Computed values

MACE-MPA-0 (machine-learned potential) run on LaAuZnAs2 (space group P3m1) finished: lowest q = 0 optical phonon frequency ν_opt (minus sign if imaginary) = 46.47 cm⁻¹
PET-OMat-S (machine-learned potential) run on MgPtSn (space group P-62m) finished: lowest q = 0 optical phonon frequency ν_opt (minus sign if imaginary) = 58.36 cm⁻¹
GGA-PBEsol run on CaLa2Pd2 (space group P4/mbm) finished: lowest q = 0 optical phonon frequency ν_opt (minus sign if imaginary) = 61.48 cm⁻¹
PET-OMAD-S (machine-learned potential) run on CaAuBiSe3 (space group P21/m) finished: lowest q = 0 optical phonon frequency ν_opt (minus sign if imaginary) = 15.72 cm⁻¹
GGA-PBEsol run on Ag2ZnIn2S5 (space group Cm) finished: lowest q = 0 optical phonon frequency ν_opt (minus sign if imaginary) = 29.53 cm⁻¹
GGA-PBEsol run on Cr4Fe (space group C2/m) finished: lowest q = 0 optical phonon frequency ν_opt (minus sign if imaginary) = 157.8 cm⁻¹
PET-OMat-S (machine-learned potential) run on YTlGeBr6 (space group P312) finished: lowest q = 0 optical phonon frequency ν_opt (minus sign if imaginary) = 22.46 cm⁻¹
MEAM (force field) run on Pt7Ni4 (space group P-1) finished: lowest q = 0 optical phonon frequency ν_opt (minus sign if imaginary) = 75.00 cm⁻¹
PET-MAD-S 1.6 (machine-learned potential) run on Cd5S4Se (space group I-4) finished: lowest q = 0 optical phonon frequency ν_opt (minus sign if imaginary) = 50.55 cm⁻¹
GGA-PBEsol run on Pb7Se6Te (space group C2/m) finished: lowest q = 0 optical phonon frequency ν_opt (minus sign if imaginary) = 27.74 cm⁻¹
PET-OMat-S (machine-learned potential) run on YMn2Ga4 (space group I4/mmm) finished: lowest q = 0 optical phonon frequency ν_opt (minus sign if imaginary) = 104.3 cm⁻¹
PET-OMat-S (machine-learned potential) run on Sc4TiN4 (space group I4/m) finished: lowest q = 0 optical phonon frequency ν_opt (minus sign if imaginary) = 226.3 cm⁻¹
GGA-PBEsol run on Y3RuAu2 (space group P4/mmm) finished: lowest q = 0 optical phonon frequency ν_opt (minus sign if imaginary) = 49.76 cm⁻¹
PET-OMAD-S+D3(BJ) (machine-learned potential) run on Ga3SeS2 (space group Cm) finished: lowest q = 0 optical phonon frequency ν_opt (minus sign if imaginary) = 54.90 cm⁻¹
r²SCAN run on Co2PtNi3 (space group Amm2) finished: lowest q = 0 optical phonon frequency ν_opt (minus sign if imaginary) = 86.44 cm⁻¹
GGA-PBEsol run on CoNi2Zn (space group P4/mmm) finished: lowest q = 0 optical phonon frequency ν_opt (minus sign if imaginary) = 146.8 cm⁻¹
GGA-PBEsol run on K5LiSb2 (space group R-3m) finished: lowest q = 0 optical phonon frequency ν_opt (minus sign if imaginary) = 36.68 cm⁻¹
GGA-PBEsol run on ScPdAg (space group Cmcm) finished: lowest q = 0 optical phonon frequency ν_opt (minus sign if imaginary) = 60.28 cm⁻¹
PET-OMat-S (machine-learned potential) run on RhCoCu2Al6 (space group P3m1) finished: lowest q = 0 optical phonon frequency ν_opt (minus sign if imaginary) = 85.96 cm⁻¹
PET-MAD-S 1.6 (machine-learned potential) run on Pd8CuSi2 (space group Immm) finished: lowest q = 0 optical phonon frequency ν_opt (minus sign if imaginary) = 71.17 cm⁻¹
r²SCAN run on Y2GaTe (space group R-3m) finished: lowest q = 0 optical phonon frequency ν_opt (minus sign if imaginary) = 116.6 cm⁻¹
PET-OMat-S (machine-learned potential) run on Ti3CuGa3 (space group C2/m) finished: lowest q = 0 optical phonon frequency ν_opt (minus sign if imaginary) = 67.96 cm⁻¹
PET-OMat-S (machine-learned potential) run on Ti5VGa6 (space group Immm) finished: lowest q = 0 optical phonon frequency ν_opt (minus sign if imaginary) = 95.34 cm⁻¹
GGA-PBEsol run on Co4Al5Si (space group C2/m) finished: lowest q = 0 optical phonon frequency ν_opt (minus sign if imaginary) = 115.3 cm⁻¹
PET-OMAD-S (machine-learned potential) run on In5N4P (space group R3m) finished: lowest q = 0 optical phonon frequency ν_opt (minus sign if imaginary) = 39.95 cm⁻¹
GGA-PBEsol run on Ca2Mg3Ir (space group P63/mmc) finished: lowest q = 0 optical phonon frequency ν_opt (minus sign if imaginary) = 40.34 cm⁻¹
GGA-PBEsol run on SrLaAg2Ge2 (space group P-3m1) finished: lowest q = 0 optical phonon frequency ν_opt (minus sign if imaginary) = 55.86 cm⁻¹
MACE-MPA-0 (machine-learned potential) run on TaNi5 (space group C2/m) finished: lowest q = 0 optical phonon frequency ν_opt (minus sign if imaginary) = 119.0 cm⁻¹
EAM (force field) run on Co2NiAl4 (space group R3m) finished: lowest q = 0 optical phonon frequency ν_opt (minus sign if imaginary) = 84.04 cm⁻¹
PET-OMat-S (machine-learned potential) run on ScNi2Cu4 (space group I4/mmm) finished: lowest q = 0 optical phonon frequency ν_opt (minus sign if imaginary) = 101.7 cm⁻¹
PET-OMat-S (machine-learned potential) run on KFeAgF6 (space group C2) finished: lowest q = 0 optical phonon frequency ν_opt (minus sign if imaginary) = 62.08 cm⁻¹
SevenNet-l3i5 (machine-learned potential) run on Nb2RhAu2 (space group Immm) finished: lowest q = 0 optical phonon frequency ν_opt (minus sign if imaginary) = 38.96 cm⁻¹